Simulation summary

When rock-salt InN in #225 (-0.5% [111] uniaxial strain) is calculated with r2SCAN+rVV10, the energy difference ΔE with respect to the unstrained lattice is 0.384 meV atom⁻¹ and the uniaxial stress (tension positive) is -1.603 GPa.
When the potassium cadmium iridium hydride KCdIrH6 in #216 is calculated with PET-MAD-S 1.6 (machine-learned potential) (remark: without LO-TO splitting), the highest Γ-point phonon frequency is 2029 cm⁻¹.
We ran PBEsol on the sodium arsenide Na3As in #194 (with the lattice vectors of Na3Sb) and found that its mean nearest-neighbor separation is 3.077 Å and its mean distance d_avg of the 11 nearest atoms from the As site is 3.288 Å.
We ran PBEsol on Nb6IrAl in Pm-3 and found that its Hill-averaged Poisson ratio is 0.299, its polycrystalline longitudinal sound velocity is 5.873 km/s, its transverse acoustic velocity vT in polycrystalline form is 3.144 km/s and its elastic Debye temperature θD is 408.2 K.
We ran PBEsol+U on the scandium silicide ScSi2 in #191 (with the lattice vectors of YSi2) and found that its calculated bandgap is 0.00 eV.
When intermetallic CaNb2Pt2 in #139 is calculated with r²SCAN (remark: without LO-TO splitting), the highest Γ-point phonon frequency is 210 cm⁻¹.
We ran HSE06 on Mg2Hf3GeO10 in #8 and found that its calculated bandgap is 5.26 eV.
When BaMn2Sn2 in I4/mmm (+2.25% shear strain between [100] and [001]) is calculated with PBEsol+SOC, the density of states within about 0.2 eV of the Fermi energy is 0.386 states/eV per atom, the maximum site-projected spin moment is 3.731 μB and the maximum magnitude of the site-projected orbital moment is 0.016 μB.
When TiSi2-type TiGe2 is calculated with LDA, the density of states within about 0.2 eV of the Fermi energy is 0.350 states/eV per atom.
We ran PET-OMAD-S (machine-learned potential) on Mg2BeP2 in P3m1 and found that its E_f is -0.49 eV/atom.
When In2Al5As4P3 in #160 is calculated with PET-MAD-S 1.6 (machine-learned potential), the E_f is -0.55 eV/atom.
We ran r²SCAN on intermetallic Ta10MoW in #12 and found that its lowest Γ-point phonon frequency excluding acoustic modes (imaginary reported as negative) is 67.57 cm⁻¹.
When LaMo2Ga2C in P4/mmm (on the lattice of LaMo2Si2C) is calculated with r²SCAN, the lowest Γ-point phonon frequency excluding acoustic modes (imaginary reported as negative) is 133.2 cm⁻¹.
When Zn5SSe4 in #119 is calculated with LDA, the CBM effective mass is 0.10 m0.
We ran r²SCAN on L12 TiPd3 (-1.5% [111] uniaxial strain) (remark: doubtful: the average over energy may be far from the value at the Fermi level itself, and can even change the other way) and found that its density of states within about 0.2 eV of the Fermi energy is 0.502 states/eV per atom and its Fermi velocity averaged over the Fermi surface is 2.290 10⁵ m/s.
We ran r2SCAN+rVV10 on LiMn3S4F2 in #164 (-1% [11-20] uniaxial strain) and found that its a-axis lattice constant is 3.399 Å, its unit-cell edge length c is 15.88 Å, its ρ is 3.558 g/cm3, its mean nearest-neighbor separation is 2.309 Å, its shortest center-to-vertex distance in the S coordination polyhedron is 2.342 Å and its longest S–neighbour distance in the first coordination sphere is 2.575 Å.
We ran r²SCAN on CoPdGe2Si2 in #166 and found that its volume per atom is 15.2 Å³/atom.
When HfSnSSe3 in P3m1 is calculated with r2SCAN+D3(BJ), the calculated smallest valence-to-conduction band gap at the same k-point is 1.646 eV.
When A15 Mo3Al is calculated with HISS, the volume per atom is 14.7 Å³/atom.
We ran PBEsol on intermetallic TaNbV4 in #216 and found that its bulk modulus is 206 GPa.
When PbGe3 in P-4m2 is calculated with HSE06, the calculated bandgap is 0.00 eV.
When the gold vanadium telluride Au3VTe4 in #215 is calculated with vdW-DF, the calculated bandgap is 0.44 eV.
When Ca2Au2AsP in C2/m is calculated with BEEF-vdW, the maximum zone-centre phonon frequency ω_max of the modelled cell is 270.1 cm⁻¹ and the excess enthalpy over a mechanical mixture of P63mc CaAuAs and P63mc CaAuP is 0.064 meV atom⁻¹.
We ran PBEsol on RhAl in R-3m and found that its bulk modulus is 214 GPa.